BaSrBeAs2 [Cmc21] / DFT-PBEsol (remark: without LO-TO splitting) / highest Γ-point phonon frequency 503 cm-1